Calculated properties

When the reaction N-H* + Ru(tmm)(CO)3 → N-Ru(CO)3(tmm·H)* (Ru(tmm)(CO)3 = tricarbonyl(trimethylenemethane)ruthenium) on α-cristobalite SiO2(101) with 4.9 NH2 per nm² (1.63 nm² cell) is calculated with r2SCAN+rVV10 (remark: the slab has a lower form; the surface is metastable, as it has a lower form), the H–C bond length of the newly formed bond in the product is 1.09 Å and the Ru–N bond length of the newly formed bond in the product is 2.13 Å.